Computed values

GLLB-SC predicts that ordered Mg<sub>0.25</sub>Cd<sub>0.25</sub>Hg<sub>0.5</sub>S (space group No. 121) has a directionally averaged hole effective mass (harmonic mean) of 0.395 m_0.

r2SCAN predicts that ordered K<sub>0.25</sub>Rb<sub>0.75</sub>SrBi (space group No. 107) has a volume of 47.6 Å^3/atom.

PET-MAD-S 1.6 (machine-learned potential) predicts that Ca<sub>2</sub>Pt<sub>2</sub>Cd (space group No. 71) has a formation energy per atom of -0.90 eV atom⁻¹.

MACE-MPA-0 (machine-learned potential) predicts that CdHg2ZnTe3S (space group Cm) has a K<sub>0</sub> of 39 GPa.

PBEsol gives AgGa3As2Se2 (space group P-4m2) a K<sub>0</sub> of 64 GPa.

r2SCAN gives CsKZrF<sub>6</sub> (space group No. 149) a formation energy per atom of -3.65 eV atom⁻¹.

r2SCAN+D3(BJ) gives SiP (space group No. 166) a unit cell dimension a of 3.516 Å, a lattice parameter c of 22.62 Å, a density of 2.430 g cm⁻³, an average nearest-neighbor distance ⟨d<sub>NN</sub>⟩ of 2.255 Å and a shortest Si nearest-neighbor distance of 2.255 Å. Experimentally, SiP (Cmc21) has a density of 2.4 g/cm³ (powder).

r2SCAN gives La<sub>2</sub>ScZrP<sub>4</sub> (space group No. 10) a density of 4.909 g cm⁻³, an average nearest-neighbor distance ⟨d<sub>NN</sub>⟩ of 2.774 Å, a unit cell dimension a of 6.911 Å, a cell parameter along the b axis of 3.986 Å, a lattice parameter c of 6.993 Å and a β (conventional cell) of 109.2 °.

r2SCAN+rVV10 predicts that ordered Hf<sub>0.5</sub>Zr<sub>0.5</sub>S<sub>2</sub> (space group No. 164) (1/1 superlattice) has a computed band gap of 1.19 eV.

PET-OMAD-S (machine-learned potential) predicts that AuInSe<sub>2</sub> (space group No. 166) has a volume of 27.2 Å^3/atom.

PBEsol+DMFT gives Co<sub>2</sub>Zn<sub>2</sub>Si (space group No. 164) (keeping the Co<sub>2</sub>Al<sub>2</sub>Si lattice) a largest lasting magnetic moment of any d shell in the paramagnetic regime of 0.134 μ_B, a maximum short-time (τ = 0) d-shell moment of 1.328 μ_B and a quasiparticle mass renormalization of 1.313.

r2SCAN gives NbTiGe (space group No. 189) a volume of 16.4 Å^3/atom.

MACE-MPA-0 (machine-learned potential) predicts that TaHfInC (space group P-3m1) has a K<sub>0</sub> of 163 GPa.

PBEsol predicts that Pd4Ge (space group P2/m) has a volume of 15.5 Å^3/atom.

r2SCAN gives Ta<sub>3</sub>AlC<sub>2</sub> MAX phase (uniaxially strained by +0.5% along [1-100]) a unit cell dimension a of 3.098 Å, a lattice parameter c of 19.18 Å, a density of 12.41 g cm⁻³, an average nearest-neighbor distance ⟨d<sub>NN</sub>⟩ of 2.302 Å, a shortest C–neighbor distance in the first coordination shell of 2.187 Å and a longest center-to-vertex distance in the C coordination polyhedron of 2.216 Å. When unstrained Ta3AlC2 (P63/mmc) is measured, a = 3.09, c = 19.16 Å and the density is 12.2 g/cm³ (theoretical density from lattice parameters).

PBEsol predicts that EuOH (space group R-3m) (-1.5% biaxial strain in the (0001) plane) has a maximum local spin moment of 6.068 μ_B, an energy difference ΔE with respect to the unstrained lattice of 4.427 meV/atom and a half-trace of the in-plane stress tensor (compression negative) of -3.679 GPa.